Computed values

With a search for hops corrected in HSE06 (with a learned potential, which alone relaxed some or all structures), we obtain for orthorhombic HoCrO₃ (ion: O, by: vacancy, directions: 3) (remark: here with no correction for the supercell's size) an Em(V_O) for 3D percolation (HSE06) of 1.16 eV. Calculations on InNbO₄ (P2/c) with HSE06 (on a learned potential's structures, which DFT didn't relax again where its forces were small, with any size correction from that potential's own relaxations, and in HSE06's lattice) (remark: here with no correction for the supercell's size) yield an Em(V_O) for 3D percolation (HSE06) of 1.73 eV.